Simulation summary

Task: estimate the r2SCAN result for tetragonal Cs3H2F (space group I4/mmm, tetragonal).
Answer: calculated energy gap 2.98 eV

Q: What does PBEsol give for an As_Si center (site 2 of 2) in tetragonal TiRu5Si4 (space group P4/mmm, tetragonal) (1 in 16)?
A: The substitutional energy is 1.51 eV.

Q: What does r2SCAN+rVV10 give for triclinic MnPdO4 (space group P-1, triclinic)?
A: The largest atomic spin magnetic moment is 2.518 Bohr magnetons.

Q: What does r2SCAN give for a Ti_Ta^0 center in trigonal TiTaSi (space group P31m, trigonal) (27-atom cell)?
A: The D(E) averaged from about 0.4 eV below to about 0.4 eV above E_F is 0.716 states/eV per atom.

Q: What does SevenNet-l3i5 (machine-learned potential) give for hexagonal Sc3CuCd3Si2 (space group P-62m, hexagonal)?
A: The mean atomic volume is 19.1 A^3/atom.

Task: estimate the DD-PBE0 result for a V_S^0 center (site 2 of 2) in monoclinic Cd2SSe (space group Cm, monoclinic) (32-atom cell).
Answer: calculated max. energy gap near E_F 2.101 eV and calculated occupied-unoccupied gap 2.101 eV

Q: What does PBEsol give for Ir2CoNi (space group I-4m2)?
A: The Debye temperature (elastic) is 459.1 K.

Q: What does HSE06 give for a tetragonal PdNi2Al3(101) slab (space group P4/mmm, tetragonal) (13.8 Å film)?
A: The calculated energy gap is 0.00 eV.

Q: What does SCAN+rVV10 give for a Re_Ti center in trigonal TiSi2 (space group P3_212, trigonal) (1 in 9)?
A: The D(E) averaged from about 0.4 eV below to about 0.4 eV above E_F is 0.324 states/eV per atom.

Task: estimate the r2SCAN+rVV10 result for BaMnAs2O8 (space group C2/m) (remark: not the ground state).
Answer: ΔH_f -1.99 eV/atom

Task: estimate the HSE06 result for a B_i^0 center in monoclinic TaMo2RuGe8 (space group Pm, monoclinic) (24-atom cell).
Answer: D(E) averaged from about 0.4 eV below to about 0.4 eV above E_F 0.207 states/eV per atom

Q: What does optPBE-vdW give for a Sn_Al center in tetragonal Rh4Al (space group I4/m, tetragonal) (16.7% Sn)?
A: The D(E) averaged from about 0.4 eV below to about 0.4 eV above E_F is 0.999 states/eV per atom.

Task: estimate the HISS+SOC result for an orthorhombic CsOsNO3(010) slab (space group Pnma, orthorhombic) (7.3 Å film).
Answer: valence band maximum below the vacuum level 8.58 eV

Task: estimate the BEEF-vdW result for a Mo_Cu center in orthorhombic SrCuO2 (space group Cmcm, orthorhombic) (1 in 8) (remark: doubtful: it includes the strain energy of another functional's geometry).
Answer: substitutional energy -0.89 eV

Q: What does PET-OMat-S (machine-learned potential) give for tetragonal CaNi2Ga2 (space group P4/nmm, tetragonal)?
A: The G_Hill is 19.02 GPa, the modulus of elasticity (Hill average) is 52.99 GPa, the single-crystal elastic constant C11 is 118.4 GPa, the single-crystal elastic constant C12 is 44.17 GPa, the single-crystal elastic constant C13 is 83.13 GPa and the single-crystal elastic constant C33 is 104.0 GPa.

Task: estimate the PBEsol result for the (100) surface of Ti2BN (space group Cmcm) (6.2 Å film).
Answer: work function Φ 3.78 eV